First-principles data

Ru2N in P63/mmc / r2SCAN meta-GGA / computed E_gap: 0.0 eV
CdGdPtGe2 in I-4m2, #119 / r2SCAN meta-GGA / elastic modulus C13: 83.38 GPa / elastic modulus C33: 170.4 GPa / elastic modulus C44: 49.17 GPa / largest single-site spin moment (m_max): 7.126 μB / polycrystalline Poisson's ratio ν (Hill average): 0.322 / longitudinal sound velocity v_l (polycrystalline): 3.985 km/s
AuInPd2 in P4/mmm, #123 / HSE06 hybrid DFT / DOS within ~0.2 eV of E_F: 0.310 states/eV per atom / G_H: 27.79 GPa / E_Hill: 78.31 GPa / elastic modulus C11: 149.9 GPa / elastic modulus C12: 144.0 GPa / elastic modulus C13: 137.2 GPa
In3Ga3Sb2AsP3 in Cm, #8 / r2SCAN+D3(BJ)-ATM / volume per atom: 26 Å3/atom
Cd2MnI2Cl4 in C2/m, #12 / rVV10 / volume per atom: 29 Å3/atom
Pb3SnS4 in C2/m, #12, -1.5% (001) biaxial strain / DFT (PBEsol) / volume per atom: 25 Å3/atom
Sn2TeS6 in P-31m, #162 / PET-OMat-S+D3(BJ) (machine-learned potential) / E_form: -0.4 eV per atom
Ti2NiPtGe2 in P-4m2 / r2SCAN meta-GGA / G_H: 77.95 GPa / E_Hill: 201.5 GPa / highest Gamma-point phonon wavenumber of the calculated cell: 308.7 cm^-1 / ΔH_mix relative to TiPtGe (F-43m) and TiNiGe (F-43m): 21.62 meV/atom / polycrystalline Poisson's ratio ν (Hill average): 0.293 / longitudinal sound velocity v_l (polycrystalline): 5.611 km/s
BVO4 in I-4, #82 / DFT (PBEsol) / softest optical mode frequency at q = 0 (negative if unstable): 76.50 cm^-1
Mn2Rh2BiSb in P-4m2 / AM05 / DOS within ~0.4 eV of E_F: 0.700 states/eV per atom / spin polarisation near the Fermi level: 6.33 % / largest single-site spin moment (m_max): 3.702 μB
Mg4IrPdIn2 in P-6m2 / DFT-LDA / DOS within ~0.2 eV of E_F: 0.497 states/eV per atom
Li2Tl2STe2Se in C2, #5 / optB88-vdW / computed E_gap: 0.6 eV
MnZnGe in I4/mmm, #139 / HSE12s (remark: doubtful) / volume per atom: 18 Å3/atom
La3As2P in P-3m1, #164 / DFT (PBEsol) / computed E_gap: 0.0 eV
MgZrIrCo in F-43m, #216 / WC / DOS within ~0.2 eV of E_F: 0.355 states/eV per atom / average band velocity magnitude at E_F: 3.325 10⁵ m/s
Pb2IrO3 in Immm, #71 / r2SCAN meta-GGA / softest optical mode frequency at q = 0 (negative if unstable): -128.5 cm^-1